The (011̄2) facet of In5 O8 Sc1 [R3̄m] was studied in r²SCAN+rVV10, where its specific surface energy equals 0.90 J/m2.
Be3 Ru1 [Pmmn] was studied in r²SCAN, where its shear modulus G equals 146 GPa and its E-modulus equals 347 GPa.
Within r²SCAN, Ca1 Hf2 O6 Pt1 [Cmmm] is found to have a shear modulus G of 76 GPa and an E-modulus of 200 GPa.
Within a fit to the RPA's screening (on r²SCAN's bands), I1 K1 O3 [R3c] is found to have an inverse screening length μ of 1.30 Å⁻¹.